First-principles data

Compound & Symmetry & System & Functional & Remark & Result \\
\hline
low quartz (silicon(IV) oxide) & - & germanium–gallium complex (GeSi–GaSi), charge +1, spin 1, about C1 symmetry, nucleus: O with 2 Si at 1.59 to 1.64 Å, 4.88 Å from the atom with the most spin & PBEsol on HSE06 geometries & not a gapped ground state in this method & a_iso(¹⁷O) -0.63 MHz; anisotropic ¹⁷O hyperfine coupling constant b (A∥ = a + 2b) -6.25 MHz; ¹⁷O quadrupolar coupling constant CQ -4.74 MHz; Voronoi spin population of the atom 0.077 electrons \\
cubic magnesium monoxide & Fm-3m, No. 225 & recoil event initiated on the oxygen sublattice, one simulation of a primary knock-on atom with 6 bonds to magnesium, 0 K cell of 184 atoms, launched with 42.8 eV roughly 3° off [211] and 33° from head-on toward a bonded neighbor, launch line passing 1.1 Å from the magnesium atom 1.8 Å ahead & r2SCAN & not checked against measurements & stored energy E_stored of the displacement damage after structural relaxation 10.10 eV \\
4H-SiC(0001), with one OH on each top Si atom & - & ordered monolayer of the aminosilane C11H19NSi (O-H* + R-SiMe2(NMe2) → O-SiMe2R* + HNMe2, R = benzyl), packing density 2.04 molecules/nm², 1 per supercell & rev-vdW-DF2 & not checked against measurements; on the hexagonally stacked one of this polytype's two terraces & monolayer formation energy per molecule from the uncoated substrate and the vapor (negative values favorable) -0.57 eV; areal reaction energy ΔE/A (uncoated surface and gas as reference, ΔE < 0 favorable) -1.2 eV/nm² \\
Si(110), with one H on each top Si atom & - & etch step (*Si)(*SiH)SiCl2 + HCl(g) → (*Si)SiCl3 + *SiH2 (HCl breaking the Si-Si chain bond; once the site has reacted with 1 HCl), 1.25 nm² cell & r²SCAN+rVV10 & not checked against measurements & energy of adsorption before reaction (negative = favourable) -0.25 eV \\
Al(C2H5)I* → AlI* + C2H5* on D0₂₃ ZrAl3(110) (Al-terminated) & - & - & r²SCAN+rVV10//rev-vdW-DF2 & the same calculation in rev-vdW-DF2 missed its lab check & activation energy from the adsorbed reactant 0.45 eV \\
cubic tantalum(IV) carbide & Fm-3m, No. 225 & sodium diffusing interstitially & optB86b-vdW on r²SCAN geometries & not checked against measurements & Em (3D) 0.93 eV; solution energy at the highest saddle point, relative to bulk Na 11.93 eV \\
In-Zn-O in the amorphous phase (In:Zn at. ratio 2:1) & - & Zn atom (bonded to 4 O and 1 H; to 4 O without the defect; 2.19 Å from the defect) at interstitial H (charge -1; as H on metal; nearest metals In at 1.8 Å, Zn at 2.2 Å, Zn at 2.5 Å, In at 2.7 Å and In at 3.0 Å) & r2SCAN & such values missed their lab check; a learned potential made the glass; usually not the lowest form at this charge; includes a lasting rearrangement of the glass & ⁶⁷Zn quadrupole coupling constant (C_Q) -20.3 MHz; EFG asymmetry parameter η 0.38 \\
*HCOOH → *CHOH + *O on PF3*-precovered Rh(111), 3.0 PF3* nm⁻² & - & 1.01 nm² surface supercell & harmonic transition-state theory on rev-vdW-DF2 & this method missed its lab check on clean surfaces' barriers; the barrier may be too high, as the path starts above the reactants' lowest state; any barrier to entering the layer is left out & log10(reaction probability per collision from the gas) at 300 °C, site blocking by the layer ignored -6.5 \\
the product complex of the gas-phase protolysis Ta(N(CH3)2)5 + N2H4 → Ta(N(CH3)2)4(NH2NH) + HN(CH3)2 & - & singlet & ωB97X-D3(BJ) & - & separation of the hydrogen and nitrogen atoms between which the reaction forms a bond 1.03 Å; bond order (Mayer) of the H–N bond formed on going from reactants to products 0.89 \\
elemental ruthenium & P63/mmc, No. 194 & ordered alloy formed by replacing 1 out of every 16 Ru atoms with Zn, electrically neutral P-6m2 cell of Ru15Zn, tensile test along [0001], fully relaxed apart from the imposed strain & r2SCAN & run without spin, though a magnetic state lies lower at the highest stress & [2-1-10] lateral strain at a longitudinal tensile strain of 1% -0.3 %; [2-1-10] lateral strain at a longitudinal tensile strain of 2.5% -0.6 %; [2-1-10] lateral strain at a longitudinal tensile strain of 5% -1.1 %; [2-1-10] lateral strain at a longitudinal tensile strain of 7.5% -1.5 %; [2-1-10] lateral strain at a longitudinal tensile strain of 10% -2.0 %; [2-1-10] lateral strain at a longitudinal tensile strain of 12.5% -2.4 % \\
MoOI4* → MoI4* + O* on the Si-terminated Mo5Si3(110) surface & - & - & rev-vdW-DF2 & this method puts whole depositions too far uphill & reaction energy with each species adsorbed separately -0.27 eV \\
reaction CH3NC* → CH3N* + C* on Sc/Si-terminated ScSi(010) (axes c < a < b) & - & - & harmonic transition-state theory on r²SCAN+rVV10//rev-vdW-DF2 & the same calculation in rev-vdW-DF2 missed its lab check on barriers & log10 k_fwd (s⁻¹) at 200 °C -0.2; log10 k_fwd (s⁻¹) at 300 °C 2.1; log10 k_fwd (s⁻¹) at 400 °C 3.6; base-10 logarithm of the per-site reverse rate constant in s⁻¹ at 300 °C and unit coverages 7.2 \\
tetragonal ordered In0.5Al0.5P & P-4m2, No. 115 & interstitial boron (B_i) & DD-RSH-CAM & - & shortest B–P separation, defect charge +3 1.95 Å; shortest B–P separation, defect charge +1 1.88 Å; shortest B–P separation, defect charge 0 1.89 Å; shortest B–P separation, defect charge -1 1.94 Å; shortest B–P separation, defect charge -2 1.84 Å \\
W/o-HfO2/W stack in short circuit ((001)-oriented Pca2_1 film, (110)-oriented metal) & - & 8 cation planes thick, bcc W strained to fit the film, abrupt single-domain model, polarization counted from cubic fluorite, with 1/2 O removed for each outermost cation at its top interface, polarized toward the top interface, planes counted from the interface that the polarization points away from & r²SCAN+rVV10 & not checked against measurements & layer-resolved density of states at EF for cation layer 7 0.027 per eV per cation; layer-resolved density of states at EF for cation layer 8 0.31 per eV per cation \\
freestanding (101)-oriented tetragonal ZrO2 (P42/nmc) thin film with a thickness of 6 cation layers & - & indexed on a 3.6 × 3.6 × 5.2 Å cell, with 2 H2O taken up on each face, doped with 1 La for Zr and 1 interstitial H per 45 Å² cell, dopants in the second cation layer & r²SCAN+rVV10 & not checked against measurements; sensitive to the arrangement of H; the k-mesh can miss a band edge & ionization energy (IE) on the side nearer the dopant atoms 6.91 eV; ionization energy at the surface far from the dopants 6.88 eV; electron affinity of the surface near the dopants 2.52 eV; electron affinity of the far surface 2.48 eV; computed bandgap (counting any surface states) 4.40 eV \\
AlEt3 adsorbed on bare bixbyite Y2O3(111) & - & not dissociated, surface concentration 0.52E14 cm-2 & r²SCAN+rVV10 & - & E_def(surface) 0.38 eV; E_def(adsorbate) 0.79 eV; adsorbate-surface interaction energy relative to the deformed fragments -4.48 eV; nonlocal dispersion contribution to the adsorption energy -0.61 eV \\
clean wurtzite ZnO(10-10) & - & ordered monolayer of the thiol C11H25NS (R-SH → RS* + H*, R = 11-aminoundecyl, H* on a surface anion), packing density 3.98 molecules/nm², 2 per supercell & BEEF-vdW on rev-vdW-DF2 geometries & not checked against measurements & monolayer formation energy per molecule from the uncoated substrate and the vapor (negative values favorable) -2.33 eV \\
wurtzite gallium mononitride & P63mc, No. 186 & zinc–magnesium complex (ZnGa–MgGa), net spin moment: 2 μB for charge 0, 1 μB for charge -1 & DD-r²SCAN & from an extrapolated curve; such barriers missed their lab check, and real ones can be far lower & ΔEb for hole capture, q = -1 (classical, from potential energy curves along the configuration coordinate) 0.07 eV; hole capture barrier from Marcus theory (initial charge state -1) 0.05 eV \\
gas-phase oxidative addition Cu(hfac) + CH3OH → CuH(CH3O)(hfac) & - & hfac: hexafluoroacetylacetonate & transition-state theory with Eckart tunneling on PBE0-D3(BJ)//ωB97X-D3(BJ) & the same calculation in ωB97M-V missed its lab check on rates; in ωB97M-V at 300 °C it's limited by the product's own Gibbs energy, so only an upper bound; a species has a lower, rearranged form; may be far slower at low pressure & log10 of the high-pressure-limit rate constant (cm³ molecule⁻¹ s⁻¹) at 100 °C -30.8; log10 of the high-pressure-limit rate constant (cm³ molecule⁻¹ s⁻¹) at 200 °C -27.4; log10 of the high-pressure-limit rate constant (cm³ molecule⁻¹ s⁻¹) at 300 °C -25.2; log10 of the high-pressure-limit rate constant (cm³ molecule⁻¹ s⁻¹) at 400 °C -23.6 \\
reaction Cu(hfac)(cod)(g) + Zn(C2H5)2(g) → Cu(s) + Zn(C2H5)(hfac)(g) + cod(g) + 1/2 C2H4(g) + 1/2 C2H6(g) & - & cod: 1,5-cyclooctadiene, hfac: hexafluoroacetylacetonate & optB88-vdW//rev-vdW-DF2 & this method missed its lab check, putting depositions too far uphill & E_elec(products) − E_elec(reactants) -0.68 eV; Gibbs reaction energy at 200 °C, all gases at 1 bar each -1.47 eV; Gibbs reaction energy at 300 °C, all gases at 1 bar each -1.63 eV; Gibbs reaction energy at 400 °C, all gases at 1 bar each -1.78 eV \\
C_Ga centre near the interface of Al2O3-capped GaN(0001) & - & 3.3 Å deep in GaN, interface 1, Ga-face (0001) GaN/Al2O3 & TASK & one site in one model; shallow levels aren't counted; includes a wider rearrangement of the stack & thermodynamically stable charge state for EF at the GaN valence band maximum 4 e; q (EF at GaN CBM) -1 e \\
a-InGaZnO (In:Ga:Zn = 1:4:1) & - & O atom (neighbours Ga at 1.86 Å (which has 5 O), Ga at 1.87 Å (5 O), Ga at 1.94 Å (5 O); 2.64 Å from the defect) at an O vacancy (charge 0; the missing O was bonded to 1 In, 1 Ga and 1 Zn; nearest metals In at 2.3 Å, Zn at 2.3 Å, Ga at 2.6 Å, Ga at 2.6 Å and Zn at 3.2 Å) & r2SCAN & such values missed their lab check; a learned potential made the glass; it may ionize in a larger cell; includes a lasting rearrangement of the glass; the sign means little, as η is near 1 & ¹⁷O QCC (C_Q) -3.84 MHz; EFG asymmetry parameter η 0.91 \\
the second intermediate in the aqueous cleavage of the Ge-Si bond of Ge(OH)-Si at a corner of a ten-atom cage cut from silicon and capped with H, as on a (111) face, with Si elsewhere (a cluster model of SiGe) by OH⁻ & - & 3 further explicit waters, etchant at 1 mol/L, associative path; at this point: with the bond broken and a new group on the center & B3LYP-D4/C-PCM & - & germanium–silicon separation along the bond to the leaving group 3.039 Å \\
HfZrO4 & Pc & Al on Hf's site next to La on Hf's site, polar orthorhombic phase, Hf and Zr in alternate (001) planes, charge -1, spin 1/2, about C1 symmetry, nucleus: Zr with 7 O at 2.06 to 2.29 Å, 3.55 Å from the atom with the most spin & DD-PBE0 on HSE06 geometries & this charge is never the stable one & CQ(⁹¹Zr) -27.7 MHz; Voronoi spin population of the atom -0.002 electrons \\